{"formula": "ordered Hf0.5Ti0.5Mo3", "sg": "Cmmm", "xc": "MACE-MPA-0 (machine-learned potential)", "cell volume per atom [Å3/atom]": 16.4}
{"formula": "BaLa2Pt", "sg": "R3m", "case": "with the lattice vectors of BaLa2Co", "xc": "r²SCAN", "lowest optical-branch frequency at the BZ center (negative for an imaginary mode) [1/cm]": 25.50}